Computed values

Ir3CoTa2 (R-3m, no. 166) / SevenNet-0 (machine-learned potential) / volume: 15.0 A^3/atom
SnPd3 (I4/mmm, no. 139) / GGA-PBEsol / bulk resistivity × MFP, basal plane: 13.57 10⁻¹⁶ Ω m² / ρλ figure of merit for c-axis transport: 7.596 10⁻¹⁶ Ω m²
SrLaAuS3 (Cmcm), on the lattice of SrYAuS3 / r²SCAN / computed smallest direct gap: 1.908 eV
GaPtTa (F-43m, no. 216), uniaxially strained by -2% along [110] / PET-OMAD-S (machine-learned potential) / energy relative to the unstrained structure: 4.197 meV atom⁻¹ / tension-positive uniaxial stress: -3.683 GPa
hexagonal mercuric oxide, uniaxially strained by +2.4% along [0001] / rVV10 (remark: doubtful: two programs disagree under rVV10) / computed smallest direct gap: 1.238 eV
MgLi2Cl2Br2 (Cmmm, no. 65) / r²SCAN / electron band mass: 0.35 m0
aluminum arsenide (P42/mnm, no. 136) / r²SCAN / computed smallest direct gap: 1.991 eV; vs measured: AlAs (F-43m): smallest direct gap 3.1 eV
Ca4N2BrI (R-3m) / PET-MAD-S 1.6 (machine-learned potential) / formation energy: -1.57 eV/atom